HISS gives In_Au (8-fold site) in Au6Mg in P4/mmm, #123 (substitution level 1/24) a density of states within about 0.4 eV of the Fermi level of 0.245 states/eV per atom.
DFT (PBEsol) gives Au6Cd2Mn in C2/m, #12 (remark: not the ground state) a density of states within about 0.4 eV of the Fermi level of 0.295 states/eV per atom, a spin polarisation near the Fermi level of -4.41 % and a largest spin moment on one atom of 4.043 μB.
DFT (r2SCAN) predicts that Va_Ni[0] in In2NNi6 in Fm-3m, #225 (36-atom supercell) (remark: doubtful: the average over energy may be far from the value at the Fermi level itself, and can even change the other way) has a density of states within about 0.4 eV of the Fermi level of 0.578 states/eV per atom.
HSEsol predicts that Ag_In in In2Mg6Pt in P31m, #157 (substitution level 1/12) has a density of states within about 0.4 eV of the Fermi level of 0.303 states/eV per atom.
SOGGA gives B_i[0] in Mg3Ni4P4 in C2/m, #12 (33-atom supercell) a density of states within about 0.4 eV of the Fermi level of 0.398 states/eV per atom.
DFT (r2SCAN) predicts that Co2La in Fd-3m, #227 has a density of states within about 0.4 eV of the Fermi level of 0.915 states/eV per atom, a spin polarisation near the Fermi level of -51.30 % and a largest spin moment on one atom of 1.208 μB.
DFT (r2SCAN) gives a neutral Ca vacancy in CaLa2Zn in Immm (36-atom cell) a density of states within about 0.4 eV of the Fermi level of 1.038 states/eV per atom.
OFR2 gives CaGa6Pt in P4/mmm, #123 a density of states within about 0.4 eV of the Fermi level of 0.287 states/eV per atom.
DFT (r2SCAN) predicts that In substituting for Al (next to 2 Ni and 6 Ru) in Ru6NiAl7 in R-3 (1 in 14) has a density of states within about 0.4 eV of the Fermi level of 0.663 states/eV per atom.
DFT (r2SCAN) predicts that MgPt6Ti in P4/mmm, #123 has a density of states within about 0.4 eV of the Fermi level of 0.561 states/eV per atom.
OFR2 predicts that a neutral Zn-on-Al antisite (13-fold site) in RhZn2Al6 in P31m (27-atom cell) has a density of states within about 0.4 eV of the Fermi level of 0.354 states/eV per atom.
hybrid DFT (HSE06) gives Ca substituting for In in φ-AgIn2 in I4/mcm (1 in 16) a density of states within about 0.4 eV of the Fermi level of 0.340 states/eV per atom.
SG4 predicts that Ta2WMo8 in C2/m has a density of states within about 0.4 eV of the Fermi level of 0.513 states/eV per atom.
DFT (PBEsol) predicts that Bi_V in N5Ta4V in P-6m2, #187 (substitution level 1/4) has a density of states within about 0.4 eV of the Fermi level of 0.204 states/eV per atom.
hybrid DFT (HSE06) predicts that TaW4Mo in P-3m1 has a density of states within about 0.4 eV of the Fermi level of 0.328 states/eV per atom.
r2SCAN+rVV10 predicts that Ti_Ta (site 1 of 4) in ordered Ta1.6Nb0.4C in P-1, #2 (substitution level 1/16) has a density of states within about 0.4 eV of the Fermi level of 0.277 states/eV per atom.
r2SCAN+SOC gives Va_In[0] in InIr2Sc4 in R-3m, #166 (49-atom supercell) a density of states within about 0.4 eV of the Fermi level of 0.595 states/eV per atom.
DFT (PBEsol) gives Al4Cu5Ni in Cm, #8 a density of states within about 0.4 eV of the Fermi level of 0.317 states/eV per atom.
rMS-RPBEl gives a neutral H interstitial in YCu6Ge2 in P4/mmm (36-atom cell) a density of states within about 0.4 eV of the Fermi level of 0.296 states/eV per atom.
HISS gives Rh_Mo[0] (site 3 of 3) in Mo3Rh5 in Amm2, #38 (32-atom supercell) a density of states within about 0.4 eV of the Fermi level of 0.523 states/eV per atom.
DFT (PBEsol) predicts that CuOY3 in Cmcm, #63 has a density of states within about 0.4 eV of the Fermi level of 0.775 states/eV per atom, a shear modulus (Hill average) of 42.37 GPa, a Young's modulus (Hill average) of 109.0 GPa, a Poisson's ratio (Hill average) of 0.287, a longitudinal speed of sound in a polycrystal of 4.918 km/s and a transverse speed of sound in a polycrystal of 2.689 km/s.
DFT (r2SCAN) gives Va_Al[0] in ordered Ag3In0.5Al0.5 in P4/mmm, #123 (32-atom supercell) a density of states within about 0.4 eV of the Fermi level of 0.301 states/eV per atom.
MS-PBEl predicts that S substituting for P (next to 3 B) in InBP2 in R3m (25% S) has a density of states within about 0.4 eV of the Fermi level of 0.213 states/eV per atom.
OFR2 gives Va_Pt[0] (site 1 of 5) in ordered Ta0.5Nb0.5Pt7 in P4/mmm, #123 (32-atom supercell) a density of states within about 0.4 eV of the Fermi level of 0.889 states/eV per atom.